DFT results

According to MS1, a neutral tantalum-on-tin antisite defect (Ta_Sn) in Pt2Sn2TaSe10 (space group No. 164) (45-atom supercell) has a density of states within about 0.4 eV of the Fermi energy of 0.222 states/eV per atom.

At the r²SCAN level, LaZrTe3 (space group C2/m) shows an atomic volume of 31.7 Å³ per atom.

According to GGA-PBEsol, Zr2Sc3N4 (space group No. 166) has a density of states within about 0.2 eV of the Fermi energy of 0.325 states/eV per atom, an isotropic shear modulus μ (Hill approximation) of 95.42 GPa, a polycrystalline Young's modulus (Hill) of 241.5 GPa, an elastic stiffness c11 of 378.5 GPa, an elastic stiffness c12 of 96.74 GPa and an elastic stiffness c13 of 76.99 GPa.

According to HSE12, HfTa2Rh3Zn6 (space group Cmm2) has an atomic volume of 15.3 Å³ per atom.

According to PET-OMAD-S (machine-learned potential), Pb substituting for Bi in PtBiSe (space group P213) (1 in 8) has a ΔE_sub of -0.14 eV.

According to r2SCAN+D3(BJ)-ATM, Al9Ir2Ca (space group No. 191) has a ΔEf of -0.54 eV atom⁻¹.

At the GGA-PBEsol level, SnPb2Mg2S5 (space group No. 166) shows an elastic stiffness c44 of 48.19 GPa, a VRH Poisson's ratio of 0.278, a polycrystalline longitudinal sound velocity of 4.449 km s⁻¹, a shear sound speed (polycrystalline) of 2.469 km s⁻¹ and a θD from elastic constants of 292.3 K.

According to r²SCAN, the (001) surface of AgNiO2 (space group C2/c) (9.9 Å film) has a mean NN distance of 1.927 Å, an extent of the slab's atomic coordinates along the surface normal of 8.115 Å and a minimum interatomic distance of 1.851 Å.